{"compound": "PaUTi2O8", "space_group": "P1", "method": "r2SCAN+U", "nearest neighbours (Ti–O) [Å]": 1.88, "nearest neighbours (Pa–O) [Å]": 2.23, "nearest neighbours (U–O) [Å]": 2.23}
{"compound": "ZrFeAs", "space_group": "Pnma", "method": "r2SCAN meta-GGA", "states at the Fermi level [per eV per atom]": 0.34}